Calculated properties

## orthorhombic CaLaPdAu [Amm2], lattice fixed to that of CaLaPdCu
OFR2 results
density of states within about 0.2 eV of the Fermi level: 0.643 states/eV per atom
mean Fermi velocity: 4.338 10⁵ m/s

## chalcopyrite MgSiP2 [I-42d], -2.25% uniaxial strain along [001], other dimensions held
DFT (r2SCAN) results
energy relative to the unstrained cell: 3.026 meV/atom
uniaxial stress, positive in tension: -2.038 GPa

## hexagonal HfVP [P-62m]
DFT (LDA) results
remark: doubtful: it includes the strain energy of another functional's geometry
energy of formation: -1.09 eV/atom

## CaScTaCu2 [I-4m2]
hybrid DFT (HSE06) results
remark: doubtful: it relaxed to a cell whose proportions differ from the given one's by over 8%
calculated band gap: 0.00 eV

## tetragonal SrZn2Al2 [I4/mmm]
DFT (LDA) results
density of states within about 0.2 eV of the Fermi level: 0.371 states/eV per atom

## monoclinic Cs2SrMg2S4 [C2/m], under biaxial strain of -0.8% in the (001) plane
DFT-PBEsol results
lowest optical phonon at the zone centre (negative if imaginary): 40.01 cm⁻¹

## monoclinic TiZrSnS6 [Cm], under biaxial strain of +1.6% in the (001) plane
DD-RSH-CAM results
calculated band gap: 1.50 eV

## CsRbZnS [F-43m]
DFT (r2SCAN) results
remark: doubtful: two programs disagree under PBEsol
static permittivity: 24.1

## tetragonal Th4N4BrF3 [I4mm]
DFT-PBEsol results
hole mass (harmonic mean over directions): 1.111 m_e

## orthorhombic Hf2Pb2CGe3 [Pmm2]
DFT-PBEsol results
volume: 25.2 Å³/atom

## TaNi4 [I4/m]
HISS results
remark: without LO-TO splitting
top optical phonon: 254 cm-1

## trigonal K2PdC2 [P-3m1]
PET-MAD-S 1.6+D3(BJ) (machine-learned potential) results
volume: 23.2 Å³/atom

## Ca2MgAl3 [R-3m]
DFT (r2SCAN) results
density of states within about 0.2 eV of the Fermi level: 0.507 states/eV per atom
Drude plasma energy (mean over directions): 5.798 eV
Drude plasma energy (in the basal plane): 6.251 eV
Drude plasma energy (along c): 4.765 eV
resistivity times mean free path, ρλ (mean over directions): 11.75 10⁻¹⁶ Ω m²
resistivity times mean free path, ρλ (in the basal plane): 10.52 10⁻¹⁶ Ω m²

## orthorhombic WIr5 [Cmmm]
DFT-PBEsol results
remark: without LO-TO splitting
top optical phonon: 213 cm-1

## Sc5Te [P4/mmm]
DFT (r2SCAN) results
energy of formation: -0.41 eV/atom

## β-Si3N4, shear strain of +3.38% between the [0001] and [11-20] directions
r²SCAN+D4 results
energy relative to the unstrained cell: 4.035 meV/atom
shear stress: 3.688 GPa